Calculated properties

formula	symmetry	case	functional	remark	result
restructured pre-fluorinated monoclinic HfO2(-111) carrying F, following adsorption of 3.1 HF molecules per nm²	-	reaction HF(g) → HF(surface, split or whole), surface area of 1.31 nm² per cell	rev-vdW-DF2//r2SCAN+rVV10	not checked against measurements; a rebuilt layer, which a real surface needn't reach	mean reaction energy (from zero up to this coverage) -1.22 eV; mean reaction energy (from 1.5 per nm² up to this coverage) -1.23 eV
monoclinic ZrO2	P21/c	C on O's site next to C on O's site, charge -1, spin 1/2, on the O site with 4 Zr at a mean 2.21 Å and the O site with 3 Zr at a mean 2.09 Å, about C1 symmetry, nucleus: Zr with 6 O at 2.03 to 2.51 Å and 1 C at 2.26 Å, 2.26 Å from the atom with the most spin	r2SCAN on HSE06 geometries	not checked against measurements; this charge is never the stable one	quadrupole coupling eQVzz/h of ⁹¹Zr 38.5 MHz
orthorhombic rhodium monosilicide	Pnma	interstitial Ti atom	r²SCAN	not checked against measurements	solution energy (against bulk Ti) 2.47 eV
H/Si(111) at 1 ML coverage (one H atop each surface Si)	-	band of the bend of SiH bonded to three Si (8 modes per cell) at the reacting site after the step Si-H* + SiMe3(NMe2) → Si-SiMe3* + HNMe2, in-plane cell area of 1.2 nm²	rev-vdW-DF2	the product may have lower forms	harmonic wavenumber (intensity-weighted mean) 613 cm-1
Mn substituting for Si at the tetragonal WSi2(110)/Ti-terminated TiN(111) coincidence interface	-	areal solute density 1/0.71 nm⁻², commensurate 4:9 surface cells, θ = 0.2°, ε(TiN) = 1.2%, 0.4%	RPBE	not checked against measurements; an idealized interface, with no sites tried inside the TiN	segregation energy from a substitutional site in bulk WSi2 (negative if bound) (most stable site) -0.44 eV
hexagonal cobalt metal	P6_3/mmc	decohesion at a (0001) layer of calcium atoms substituting for cobalt, 4.78 Ca atoms/nm² (1 per 4 primitive surface cells), charge-neutral supercell, cleaved between atomic layers 1.98 Å apart	RPBE on rescaled PBEsol geometries	the same calculation in PBEsol missed its lab check	change in the relaxed work of separation per Ca atom (its segregation energy from the crystal to the new surface, negative if it embrittles) -3.69 eV; relative change in the relaxed work of separation (from the pure crystal's) -70.9 %
surface reaction HCN(a) → CH(a) + N(a) on the Si termination of TaSi2(10-12) in the presence of 7.9 preadsorbed Si atoms per nm²	-	in-plane cell area 1.53 nm²	r2SCAN+rVV10//rev-vdW-DF2	not checked against measurements; the surface itself rearranges	reaction energy (each species adsorbed separately) -1.08 eV
V_O near the interface of m-HfO2 (001) over amorphous SiO2	-	5.9 Å from interface 1 in m-HfO2	HISS	one site in one model; shallow levels aren't counted	stable charge with the Fermi level at the VBM of monoclinic HfO2 2 e; stable charge with the Fermi level at the CBM of monoclinic HfO2 -2 e
Al(CH3)3F(ads) → Al(CH3)3(ads) + F(ads) on RuAl(110) with mixed Al/Ru termination	-	-	optB88-vdW//rev-vdW-DF2	this method puts whole depositions too far uphill; a bond is so stretched that an adsorbate may be little more than its pieces	reaction energy (each species adsorbed separately) -0.12 eV
a single Pt adatom on Ir(111) under 3% of biaxial tension	-	-	transition-state theory on RPBE with r2SCAN+rVV10's prefactor	not checked against measurements	rate per path of hopping in the easiest direction (25 °C) 4e+07 s⁻¹; rate per path of hopping in the easiest direction (100 °C) 3.6e+08 s⁻¹; rate per path of hopping in the easiest direction (250 °C) 4.5e+09 s⁻¹; rate per path of hopping in the easiest direction (400 °C) 1.8e+10 s⁻¹
zinc-blende gallium monophosphide	-	H–N complex (H_i–N_P), charge -1, C2v symmetry, local vibrational mode: the highest of 6, an asymmetric Ga-H-Ga stretch	r²SCAN	the cell may be too small	harmonic wavenumber 1329 cm-1; harmonic wavenumber (64-site cell, one k-point) 1337 cm-1; harmonic wavenumber (D in place of the defect's H) 944 cm-1
SiClOCH3/HfSi(210) adsorption system (Si-terminated surface, crystal axes chosen so that b < c < a)	-	-	rev-vdW-DF2	-	O-Si bond length within the adsorbate 1.74 Å; Si-Cl bond length within the adsorbate 2.30 Å